Computed values

crystal, space group, case, theory, remark, result
orthorhombic RbVTe₃, C222₁, fixed CsVTe₃ cell, vdW-DF-cx, doubtful, density of states within about 0.2 eV of the Fermi level 0.288 states/eV per atom
tetragonal ZnPbAs₂, I-42d, -, r2SCAN, -, density of states within about 0.2 eV of the Fermi level 0.030 states/eV per atom
B11 TiAu, P4/nmm, -, r²SCAN+SOC, -, density of states within about 0.2 eV of the Fermi level 0.509 states/eV per atom; mean Fermi velocity 4.313 10⁵ m/s
tetragonal ScMnAsO, P4/nmm, -, HSE06, -, density of states within about 0.2 eV of the Fermi level 0.143 states/eV per atom; spin polarisation near the Fermi level 15.13 %; largest spin moment on one atom 4.390 μB
Hf2TiMoN4, P2/m, -, HSE06, -, density of states within about 0.2 eV of the Fermi level 0.195 states/eV per atom
MoSi2-type Zr₂Pd, I4/mmm, -, LDA, doubtful: the cell isn't fully relaxed, density of states within about 0.2 eV of the Fermi level 1.579 states/eV per atom; mean Fermi velocity 2.415 10⁵ m/s
CGe5, P3m1, -, PBEsol, -, density of states within about 0.2 eV of the Fermi level 0.102 states/eV per atom
VWP2, Pmc21, -, r2SCAN, -, density of states within about 0.2 eV of the Fermi level 0.574 states/eV per atom
Cu4BP, P4/mmm, -, mBEEF, -, density of states within about 0.2 eV of the Fermi level 0.393 states/eV per atom
cubic Mn₂CoGa, F-43m, -, MS-PBEl, -, density of states within about 0.2 eV of the Fermi level 0.256 states/eV per atom; mean Fermi velocity 6.546 10⁵ m/s; spin polarisation near the Fermi level 86.45 %; largest spin moment on one atom 3.578 μB
rhombohedral NaMoCl₆, R-3, -, vdW-DF, -, density of states within about 0.2 eV of the Fermi level 0.703 states/eV per atom; spin polarisation near the Fermi level 99.94 %; largest spin moment on one atom 0.913 μB
tetragonal ScAuAg, I4mm, -, r2SCAN, -, "density of states within about 0.2 eV of the Fermi level 0.350 states/eV per atom; mean Fermi velocity 5.715 10⁵ m/s; Drude plasma energy (mean over directions) 4.476 eV; Drude plasma energy (in the basal plane) 4.665 eV; Drude plasma energy (along c) 4.072 eV; resistivity times mean free path, ρλ (mean over directions) 16.59 10⁻¹⁶ Ω m²"
rhombohedral NbCr₂C₂, R-3m, -, r2SCAN, -, density of states within about 0.2 eV of the Fermi level 0.903 states/eV per atom
orthorhombic TaW₃Mo₄, Pmmm, -, HSE06, doubtful, density of states within about 0.2 eV of the Fermi level 0.432 states/eV per atom
orthorhombic Nb₅Ni, Cmmm, -, vdW-DF3-opt1, -, density of states within about 0.2 eV of the Fermi level 0.988 states/eV per atom
tetragonal ZrHfIr₆, P4/mmm, -, r²SCAN+SOC, -, density of states within about 0.2 eV of the Fermi level 0.670 states/eV per atom
trigonal ZrCo₂P₂, P-3m1, uniaxial strain ε = +1% along [11-20], r2SCAN, -, "density of states within about 0.2 eV of the Fermi level 0.812 states/eV per atom; energy relative to the unstrained cell 0.875 meV/atom; uniaxial stress, positive in tension 2.027 GPa"
tetragonal Y₄FeRuNi₂, I4/mmm, -, r²SCAN+rVV10, -, density of states within about 0.2 eV of the Fermi level 0.392 states/eV per atom
Au2Cu, I4/mmm, -, PBEsol, -, "density of states within about 0.2 eV of the Fermi level 0.309 states/eV per atom; mean Fermi velocity 10.32 10⁵ m/s; Drude plasma energy (mean over directions) 8.434 eV; Drude plasma energy (in the basal plane) 8.476 eV; Drude plasma energy (along c) 8.350 eV; resistivity times mean free path, ρλ (mean over directions) 8.227 10⁻¹⁶ Ω m²"
hexagonal Ti₂PdAgAl₂, P-6m2, -, SCAN+rVV10, -, density of states within about 0.2 eV of the Fermi level 0.774 states/eV per atom
monoclinic TaNbMo₂, C2/m, -, HSE06, -, density of states within about 0.2 eV of the Fermi level 0.606 states/eV per atom; mean Fermi velocity 7.245 10⁵ m/s
trigonal RuNiCu, P3m1, -, HSE06, -, density of states within about 0.2 eV of the Fermi level 0.701 states/eV per atom; mean Fermi velocity 5.026 10⁵ m/s
rhombohedral La₃FeBi, R3m, "under biaxial strain of +2% in the (0001) plane, other dimensions fixed", vdW-DF3-opt1, -, "density of states within about 0.2 eV of the Fermi level 0.884 states/eV per atom; energy relative to the unstrained cell 8.568 meV/atom; mean in-plane stress, positive in tension 2.423 GPa"
rhombohedral Sn₂Si₇C, R3m, +1.5% biaxial strain parallel to (0001), r2SCAN, -, "density of states within about 0.2 eV of the Fermi level 0.063 states/eV per atom; energy relative to the unstrained cell 5.517 meV/atom; mean in-plane stress, positive in tension 2.860 GPa"